Simulation summary

Calculations on the (N_C + N_i) complex in 4H-carborundum (4H polytype, charge +1, spin 1/2, on the quasi-cubic site of C, about Cs symmetry, nucleus: Si with 2 N at 1.67 to 1.85 Å and 2 C at 1.86 Å, 2.45 Å from the atom with the most spin) with HSE06 hybrid DFT (remark: the isotropic part lacks core polarization) yield an isotropic ²⁹Si hyperfine coupling a of -101 MHz and an axial ²⁹Si hyperfine coupling b (A∥ = a + 2b) of -3.53 MHz. Calculations on Ge on Si's site next to interstitial Co in diamond cubic Si (Fd-3m) (charge +1, spin 1, about C2v symmetry, nucleus: Si with 4 Si at 2.35 to 2.39 Å and 1 Co at 2.42 Å, 2.42 Å from the atom with the most spin, mean of 2 alike) with r2SCAN on HSE06 geometries (remark: the isotropic part lacks core polarization) yield an isotropic ²⁹Si hyperfine coupling a of -11.3 MHz and an axial ²⁹Si hyperfine coupling b (A∥ = a + 2b) of 1.78 MHz. Calculations on C on O's site next to C on O's site in α-quartz SiO2 (P3221) (charge +1, spin 1/2, about C1 symmetry, nucleus: Si with 3 O at 1.60 to 1.61 Å and 1 C at 1.87 Å, 1.87 Å from the atom with the most spin) with PBEsol on HSE06 geometries (remark: this charge is never the stable one; the isotropic part lacks core polarization) yield an isotropic ²⁹Si hyperfine coupling a of -39.6 MHz and an axial ²⁹Si hyperfine coupling b (A∥ = a + 2b) of -4.80 MHz. With r2SCAN on HSE06 geometries, we obtain for the point defect Y_Si in β-trisilicon tetranitride (P6_3/m) (charge 0, spin 1/2, about Cs symmetry, nucleus: Si with 4 N at 1.71 to 1.75 Å, 1.73 Å from the atom with the most spin) (remark: the isotropic part lacks core polarization) an isotropic ²⁹Si hyperfine coupling a of 24.9 MHz and an axial ²⁹Si hyperfine coupling b (A∥ = a + 2b) of -0.16 MHz. Calculations on the (B_Si + V_Si) complex in zinc-blende SiGe (an ordered alloy, charge -1, spin 1, about Cs symmetry, nucleus: Si with 4 Ge at 2.40 to 2.41 Å, 9.67 Å from the atom with the most spin, mean of 2 alike) with PBEsol on HSE06 geometries (remark: the isotropic part lacks core polarization) yield an isotropic ²⁹Si hyperfine coupling a of -5.73 MHz and an axial ²⁹Si hyperfine coupling b (A∥ = a + 2b) of -1.11 MHz. With PBEsol on HSE06 geometries, we obtain for a vacancy of O next to a vacancy of O in Si2N2O (Cmc21) (charge -1, spin 1/2, about Cs symmetry, nucleus: Si with 3 N at 1.76 to 1.80 Å and 1 Si at 2.44 Å, 2.85 Å from the atom with the most spin, mean of 2 alike) (remark: the isotropic part lacks core polarization) an isotropic ²⁹Si hyperfine coupling a of -17.2 MHz and an axial ²⁹Si hyperfine coupling b (A∥ = a + 2b) of -8.06 MHz.